PBEsol run on Ni₁₅Al₄Ge (P4/mmm, no. 123), under +0.75% shear between [110] and [001] finished: theoretical band gap = 0.00 eV
PBE0@PBE run on disodium peroxide (P6̄2m, no. 189), ε_biax = -2.4% in the (112̄0) plane, all other strains zero finished: theoretical band gap = 4.72 eV
PBEsol run on ordered PbS₀.₅Se₀.₂₅Te₀.₂₅ (Cmmm, no. 65) finished: theoretical band gap = 0.00 eV
SCAN run on AuIn4 (Ccce), -1% biaxial strain in the (010) plane finished: theoretical band gap = 0.00 eV
GW (G0W0 from PBE) run on aluminium nitride finished: theoretical band gap = 5.78 eV [measured: band gap 6.2 eV (wurtzite, 300 K, direct)]
HSE06@PBE run on Cd₆S₅Se (Cm, no. 8) finished: theoretical band gap = 1.90 eV
LDA run on niningerite (magnesium monosulfide) finished: theoretical band gap = 2.53 eV
HSE06 run on β-tritin tetranitride finished: theoretical band gap = 1.37 eV [measured: Sn3N4 (γ, spinel, Fd-3m): band gap 1.6 eV (direct, approximate)]